We ran GGA-PBEsol on the Ni₃Al₄ (110) surface [C2/m] (3.6 Å thick film) and found that its work function is 4.36 eV.